Calculated properties

Q: What does HSE06 give for an O interstitial paired with a Ti atom occupying a Si lattice site in 4H-silicon carbide in P6_3mc?
A: The (0/+1) level relative to the valence band maximum is 0.07 eV, the (0/+1) level's depth below the conduction band minimum is 3.07 eV, the (−2/0) level relative to the valence band maximum is 2.57 eV and the (−2/0) level's depth below the conduction band minimum is 0.57 eV.

Task: estimate the HSE06 result for O vacancy in InGaZnO4 in P2/m (an ordered alloy).
Answer: (0/+2) level relative to the valence band maximum 2.53 eV and (0/+2) level's depth below the conduction band minimum 0.46 eV

Task: estimate the HSE06 result for an O atom occupying a F lattice site in BaAgSF in P4/nmm (remark: further charges may be stable).
Answer: (−1/0) level relative to the valence band maximum 0.07 eV and (−1/0) level's depth below the conduction band minimum 2.45 eV

Q: What does PBE0 give for a N atom occupying an O lattice site paired with a Be atom occupying a Ga lattice site in β-gallia (remark: Be_Ga–N_O(+4) has rearranged away from the named sites; Be_Ga–N_O(+4) may not be converged; the host may rearrange around Be_Ga–N_O(+3); the host may rearrange around Be_Ga–N_O(+4))?
A: The (+3/+4) level relative to the valence band maximum is 1.65 eV.

Task: estimate the r²SCAN with HSE06 band edges result for Mg on Cu's site in AgCuGa2O4 in P-6m2.
Answer: (0/+1) level relative to the valence band maximum 1.58 eV and (0/+1) level's depth below the conduction band minimum 0.06 eV

Task: estimate the HSE06 result for a Se vacancy in CdBeSe2 in Pna2_1 (on the 4a site, fractional coordinates 0.11, 0.15, 0.6).
Answer: (0/+2) level relative to the valence band maximum 1.34 eV and (0/+2) level's depth below the conduction band minimum 1.48 eV

Task: estimate the r²SCAN with HSE06 band edges result for a H interstitial in forsterite (magnesium orthosilicate).
Answer: (−1/+1) level relative to the valence band maximum 4.42 eV and (−1/+1) level's depth below the conduction band minimum 2.28 eV

Q: What does HSE06 give for a Se vacancy paired with a P atom occupying a Se lattice site in 2H-tungsten diselenide (remark: at or just beyond a band edge in HSE06)?
A: The (0/+1) level relative to the valence band maximum is -0.03 eV and the (0/+1) level's depth below the conduction band minimum is 1.47 eV.

Task: estimate the HSE06 result for the S self-interstitial in spinel Y2MgS4 in Fd-3m.
Answer: (+1/+2) level relative to the valence band maximum 0.50 eV, (+1/+2) level's depth below the conduction band minimum 2.29 eV, (0/+1) level relative to the valence band maximum 0.62 eV, (0/+1) level's depth below the conduction band minimum 2.16 eV, (−2/0) level relative to the valence band maximum 2.78 eV and (−2/0) level's depth below the conduction band minimum 0.00 eV

Q: What does r²SCAN with HSE06 band edges give for an As vacancy in AuGeAs in C2 (remark: further charges may be stable)?
A: The (0/+1) level relative to the valence band maximum is 0.45 eV and the (0/+1) level's depth below the conduction band minimum is 0.00 eV.

Q: What does r²SCAN+rVV10 with HSE06 band edges give for Sn on the As site in chalcopyrite MgSnAs2 in I-42d?
A: The (0/+1) level relative to the valence band maximum is 0.18 eV, the (0/+1) level's depth below the conduction band minimum is 1.12 eV, the (−1/0) level relative to the valence band maximum is 0.86 eV and the (−1/0) level's depth below the conduction band minimum is 0.43 eV.

Task: estimate the HSE06 result for an O vacancy in walstromite (BaCa2Si3O9) (Wyck. 2i, x/a = 0.23, y/b = 0.6, z/c = 0.88).
Answer: (0/+2) level relative to the valence band maximum 2.66 eV, (0/+2) level's depth below the conduction band minimum 3.86 eV, (−1/0) level relative to the valence band maximum 6.31 eV and (−1/0) level's depth below the conduction band minimum 0.20 eV

Task: estimate the r²SCAN with HSE06 band edges result for a Li atom occupying a Ca lattice site in ordered Sr0.2Ca0.8O in C2/m (Wyck. 4i, x/a = 0.4, y/b = 0, z/c = 0.6).
Answer: (−1/0) level relative to the valence band maximum 0.88 eV and (−1/0) level's depth below the conduction band minimum 4.28 eV

Task: estimate the r2SCAN result for Al on Si's site next to Sn on Si's site in diamond cubic Si in Fd-3m (remark: Al_Si–Sn_Si(0) may not be converged).
Answer: (−1/0) level relative to the valence band maximum 0.13 eV

Q: What does r²SCAN+rVV10 with HSE06 band edges give for a H interstitial in ordered BaSe0.8S0.2 in Immm?
A: The (−1/+1) level relative to the valence band maximum is 1.79 eV and the (−1/+1) level's depth below the conduction band minimum is 1.05 eV.

Task: estimate the HSE06 result for H vacancy in TlHCO2 in Pnna.
Answer: (0/+1) level relative to the valence band maximum 2.79 eV, (0/+1) level's depth below the conduction band minimum 1.62 eV, (−1/0) level relative to the valence band maximum 3.19 eV and (−1/0) level's depth below the conduction band minimum 1.22 eV